crystal; system; functional; remark; segregation energy referenced to the identical defect in bulk WSi2 (negative values favor segregation) [eV]
diffusion of the W self-interstitial along the (114)[1-10] symmetric tilt grain boundary in C11b WSi2; -; RPBE; not checked against measurements; -5.53
diffusion of the Si vacancy along the coincidence interface of tetragonal WSi2(110) with Ti-terminated TiN(111); 4:9 heterointerface supercell, azimuthal angle 0.2°, misfit strain of 1.2% and 0.4% accommodated in TiN; RPBE; "the same calculation in r2SCAN missed its lab check; an idealized interface"; -0.93